Computed values

[GGA-PBEsol] CoPt7 (space group Fm-3m, No. 225), spin polarisation off: volume = 14 Å³/atom